Calculated properties

wurtzite ZnS with Ca on 25% of the cation sites (stress-free, one quasi-random Zn36Ca12S48 cell, single domain) was studied in DFT (r2SCAN) (remark: not checked against measurements; uncertain, as one strain is very soft), where its d33 equals 21.7 pm/V, its d31 equals -10.6 pm/V and its d15 equals -11.9 pm/V.